Task: estimate the r2SCAN meta-GGA result for a neutral vacancy on the Cu sublattice in Tl2Cu2SnS4 [Ibam, orthorhombic] (Cu-rich regime).
Answer: energy of formation 0.29 eV

Q: What does r2SCAN meta-GGA give for a neutral vacancy on the Cu sublattice in Cu4TiTe4 [I-42m, tetragonal] (Cu-rich regime)?
A: The energy of formation is 0.38 eV.

Q: What does r2SCAN meta-GGA give for a neutral vacancy on the N sublattice in Ti3N2 [C2/m, monoclinic] (N-rich regime)?
A: The energy of formation is 3.95 eV.

Task: estimate the r2SCAN+U result for a neutral vacancy on the Te sublattice in Pb3Fe2Te2O12 [Cc, monoclinic] (Te-rich regime).
Answer: energy of formation 8.44 eV

Task: estimate the r2SCAN meta-GGA result for a neutral vacancy on the Ag sublattice in Ag3Sn2Si3P6 [I-43m, cubic] (Ag-rich regime).
Answer: energy of formation 0.32 eV

Q: What does r2SCAN+rVV10 give for a neutral vacancy on the O sublattice in Pb2GeO4 [P42/mbc, tetragonal] (O-rich regime)?
A: The energy of formation is 3.62 eV.

Task: estimate the r2SCAN meta-GGA result for a neutral vacancy on the O sublattice in ilmenite-type ZnTiO3 [R-3, rhombohedral] (O-rich regime).
Answer: energy of formation 5.42 eV

Q: What does r2SCAN+U give for a neutral vacancy on the Ti sublattice in MgMnTi2O6 [R3, rhombohedral] (Ti-rich regime)?
A: The energy of formation is 9.58 eV.

Q: What does r2SCAN+U give for a neutral vacancy on the Ti sublattice in Li2TiVO5 [P4/nmm, tetragonal] (Ti-rich regime)?
A: The energy of formation is 7.45 eV.

Task: estimate the r2SCAN meta-GGA result for a neutral Co vacancy in Mn3CoSi4 [R3] (Co-rich).
Answer: energy of formation 1.54 eV

Q: What does r2SCAN meta-GGA give for a neutral Pd vacancy in PdCu3 [R-3m] (Pd-rich)?
A: The energy of formation is 1.25 eV.

Q: What does r2SCAN meta-GGA give for a neutral vacancy on the Se sublattice in Sc8As3Se4 [C2/m, monoclinic] (Se-rich regime)?
A: The energy of formation is 4.26 eV.

Q: What does r2SCAN+U give for a neutral vacancy on the vanadium sublattice in ScVO3 [Ibca, orthorhombic] (V-rich regime)?
A: The energy of formation is 4.15 eV.

Q: What does r2SCAN meta-GGA give for a neutral Zr vacancy in Zr2TiO6 [P42/mnm] (Zr-rich)?
A: The energy of formation is 15.07 eV.

Task: estimate the r2SCAN meta-GGA result for a neutral N vacancy in LaNiBN [P4/nmm] (N-rich).
Answer: energy of formation 3.30 eV

Task: estimate the r2SCAN+U result for a neutral vacancy on the O sublattice in SrNi2(AsO4)2 [I41cd, tetragonal] (O-rich regime).
Answer: energy of formation 2.91 eV

Task: estimate the r2SCAN meta-GGA result for a neutral vacancy on the O sublattice in BaMn2Ru4O11 [C2/c, monoclinic] (O-rich regime).
Answer: energy of formation 3.23 eV

Task: estimate the r2SCAN meta-GGA result for a neutral vacancy on the Ga sublattice in Dy2Au3Ga5 [Ibam, orthorhombic] (Ga-rich regime).
Answer: energy of formation 1.18 eV

Task: estimate the r2SCAN+rVV10 result for a neutral In vacancy in In5As3S3 [Pmm2] (In-rich).
Answer: energy of formation 3.39 eV

Task: estimate the r2SCAN+U result for a neutral vacancy on the vanadium sublattice in Mg4VO5 [I4/m, tetragonal] (V-rich regime).
Answer: energy of formation 1.06 eV

Task: estimate the r2SCAN+rVV10 result for a neutral vacancy on the Ag sublattice in Tl2Ag2GeTe4 [Fmm2, orthorhombic] (Ag-rich regime).
Answer: energy of formation 0.12 eV

Q: What does r2SCAN meta-GGA give for a neutral O vacancy in Y2Ge2O7 [P43212] (O-rich)?
A: The energy of formation is 3.81 eV.

Q: What does r2SCAN meta-GGA give for a neutral vacancy on the O sublattice in AcTaO4 [Cmc21, orthorhombic] (O-rich regime)?
A: The energy of formation is 6.63 eV.

Q: What does r2SCAN meta-GGA give for a neutral vacancy on the S sublattice in Ac2S3 [Pnma, orthorhombic] (S-rich regime)?
A: The energy of formation is 3.74 eV.